First-principles data

formula; symmetry; theory; optical dielectric constant (real part, 633 nm); ε2 at 633 nm
Bi3 Ca2 Pd4; Cmce; r2SCAN; -4.0; 14